At the DD-RSH-CAM level, Ga on Al's site in ScAl7N8 (Cm) (an ordered alloy, on the 2a site with 4 N neighbours at a mean 1.91 Å) (remark: this charge state isn't settled) shows a distance from the Ga atom to its nearest neighbour, N (charge +1) of 1.93 Å, a displacement of the Ga atom from the lattice site (charge +1) of 0.02 Å, a distance from the Ga atom to its nearest neighbour, N (charge 0) of 1.93 Å and a displacement of the Ga atom from the lattice site (charge 0) of 0.01 Å.
At the hybrid DFT (HSE06) level, Ga on Al's site in Al7BN8 (Cm) (an ordered alloy, on the 4b site with 4 N neighbours at a mean 1.90 Å) (remark: this charge state isn't settled) shows a distance from the Ga atom to its nearest neighbour, N (charge +2) of 1.84 Å, a displacement of the Ga atom from the lattice site (charge +2) of 0.19 Å, a distance from the Ga atom to its nearest neighbour, N (charge 0) of 1.90 Å, a displacement of the Ga atom from the lattice site (charge 0) of 0.01 Å, a distance from the Ga atom to its nearest neighbour, N (charge -2) of 1.90 Å and a displacement of the Ga atom from the lattice site (charge -2) of 0.02 Å.
According to DD-RSH-CAM, Ga_Si in beta-Si3N4 (remark: this charge state isn't settled) has a distance from the Ga atom to its nearest neighbour, N (charge +1) of 1.85 Å and a displacement of the Ga atom from the lattice site (charge +1) of 0.09 Å.
At the DD-RSH-CAM level, Ga_Si in Si2ON2 (Cmc21) shows a distance from the Ga atom to its nearest neighbour, N (charge -3) of 1.95 Å and a displacement of the Ga atom from the lattice site (charge -3) of 0.44 Å.
At the r2SCAN+rVV10 level, Ga on B's site in h-BN (P63/mmc) shows a distance from the Ga atom to its nearest neighbour, N (charge +1) of 1.80 Å, a displacement of the Ga atom from the lattice site (charge +1) of 1.13 Å, a distance from the Ga atom to its nearest neighbour, N (charge 0) of 1.80 Å, a displacement of the Ga atom from the lattice site (charge 0) of 1.06 Å, a distance from the Ga atom to its nearest neighbour, N (charge -2) of 1.90 Å and a displacement of the Ga atom from the lattice site (charge -2) of 1.04 Å.